{"compound": "Si0.5Ge0.5(100)-(2×1), with one H on each dimer atom, after replacing 1.6 H per nm² by Br", "system": "reaction H(surface) + HBr(g) → Br(surface) + H2(g), 1.23 nm² cell", "method": "HSE06//r2SCAN+rVV10", "remark": "r2SCAN+rVV10 missed its lab check on metals; one random arrangement of the alloy", "mean reaction energy (from zero up to this coverage) [eV]": -0.72, "mean reaction energy (from 0.8 per nm² up to this coverage) [eV]": -0.72}
{"compound": "silicon (100) surface, initially bare with p(2×2) buckled dimers, with 8.5 × 10¹⁴ Cl atoms/cm² adsorbed", "system": "reaction Cl(g) → Cl(surface), lateral cell area of 1.18 nm²", "method": "r2SCAN+rVV10", "remark": "this method missed its lab check on metals; a rebuilt layer, which a real surface needn't reach", "mean reaction energy (from zero up to this coverage) [eV]": -3.78}